Crystal  Case  Method  Remark  Result
HO$_{2}$⁻-mediated Ge–H bond oxidation of the SiGe model cluster Ge(SiH$_{3}$)$_{2}$(OH)–H in aqueous solution  oxidation by a one-step mechanism, 1 mol dm⁻³ etchant, 3 explicit water molecules added  LC-ωPBE-D3(BJ)/SMD//B3LYP-D4  this method missed its lab check  G(reactant complex) − G(separated reactants) at 25 °C 22.4 kJ/mol; ΔG$_{TS}$ relative to separated reactants, Ge-O formation, H-O formation, Ge-H scission, O-O scission and H transfer, 25 °C 138.7 kJ/mol; G(product complex) − G(separated reactants) at 25 °C -357.1 kJ/mol
the aqueous cleavage of the Si-O bond of Si(OH)2F-OSiH3 (a cluster model of SiO2) by HF  2 further explicit waters, etchant at 1 mol/L, associative path  PBE0-D3(BJ)/SMD//B3LYP-D4  this method missed its lab check  G(reactant complex) − G(separated reactants) at 25 °C 13.6 kJ/mol; Gibbs free energy of the first transition state (Si-F bond formation and 2 H transfers) relative to the separated reactants at 25 °C 48.3 kJ/mol; ΔG(INT1, adduct) at 25 °C relative to separated reactants 31.8 kJ/mol; free energy of the hydrogen-transfer transition state TS2 with respect to the isolated reactants at 25 °C 35.6 kJ/mol; Gibbs free energy of the second intermediate (adduct) relative to the separated reactants at 25 °C 38.2 kJ/mol; free energy of the third transition state (Si-O bond breaking) with respect to the isolated reactants at 25 °C 43.8 kJ/mol